First-principles data

Formula; Symmetry; Case; Functional; Result
Li3SrCuS3; R3m; -; DFT-r2SCAN; magnetic moment per atom 0.00 Bohr magnetons per atom
MnFe4N5; Imm2; u: 6.5, double counting: following, bands: r2scan, kelvin: 600; r2SCAN+DMFT at 600 K with U = 6.5 eV; proportion of states on the magnetic ions at the poorer edge of the DMFT band gap, defined as 0 if the gap is absent or set by a broad band 0.00 %
V6MnSn; Pm-3; -; DFT-r2SCAN; magnetic moment per atom 0.03 Bohr magnetons per atom
Co3NiIr5Pt; Pm; double counting: fixed, bands: pbesol, kelvin: 600; PBEsol+DMFT at 600 K with a fixed double counting, paramagnetic; "energy gap from paramagnetic DMFT 0.0 eV; DFT+DMFT mass enhancement factor 1.91; Sommerfeld coefficient γ per formula unit from DMFT 98.3 mJ/(mol K²); DMFT long-time local moment along one axis in the paramagnetic state, maximum over sites 1.07 μB; largest instantaneous local magnetic moment along one axis from DMFT 1.73 μB"
RhMo2Te4; P1; -; HSE06+D3; "computed lowest direct bandgap 0.35 eV; theoretical density 8.27 g cm⁻³"
MgAuInSe2; P21/m; -; r2SCAN+rVV10; "theoretical density 7.34 g cm⁻³; energy above the convex hull of competing phases 44 meV atom⁻¹; cohesive energy (E_coh) 3.55 eV/atom; DOS at EF 0.09 per eV per atom"
CuMnCrO4; Imma; -; DFT-HSE06; computed lowest direct bandgap 1.32 eV
tribarium diantimonide; Pnma; -; r2SCAN+rVV10; volume per atom 43.5 Å3/atom